First-principles data

Formula, Case, Method, Remark, Result
HfO2/SiO2 on Si0.75Ge0.25(001) pseudomorphically strained to Si, "Si atom (bonded to 1 O at 1.63 Å, 1 S at 1.99 Å and 2 Ge at 2.45 to 2.46 Å; bonded to the added S; 0.1 Å into the Si0.75Ge0.25 from the Si0.75Ge0.25/SiO2 interface at the channel's lower face) at a Si dangling bond (backed by two Ge and one O) with added S (charge 0; spin moment 1 μB; 0.8 Å into the amorphous SiO2 from the Si0.75Ge0.25/SiO2 interface at the channel's lower face) in a stack", HSE06, one small model of the interface; the alloy is an ordered stand-in, ground-state intrinsic atomic orbital (IAO) charge on the silicon atom 0.82 e
an As dangling bond (backed by two Ga and one As) near the interface of Al2O3 on As-terminated GaAs(001), "1.2 Å into the GaAs from interface 1, the upper As-terminated (001) face of GaAs against Al2O3, total charge 0, reaction: As• + HF → As-F + H", RPBE, "one path at one site in one model; the released atom ends up bonded, not free; an end point may not be fully relaxed; more than one step, with one saddle converged; the path dips below its start; not checked against measurements", forward barrier height 2.11 eV
ZB GaAs, "complex formed by an O substitutional on As and a Si substitutional on As, charge 0, Cs symmetry, local vibrational mode: the highest of 6", PBEsol at r²SCAN's lattice, -, vibrational wavenumber in the harmonic approximation using a cell with 64 sites and a single k point 407 cm⁻¹
polar orthorhombic (Pca21) Hf0.5Zr0.5O2 with Ti on 12.5% of the cation sites, "film orientation (001), biaxial strain 0%, one Hf14Zr14Ti4O64 SQS, switching path: uniform, polar ↔ spacer layer swap", r²SCAN+rVV10, this method missed its lab check; real films switch at far lower fields, "Ec (intrinsic, max. path slope, forward) 12.0 MV/cm; theoretical intrinsic coercivity from the steepest slope of the polarization-reversal path, backward 10.3 MV/cm"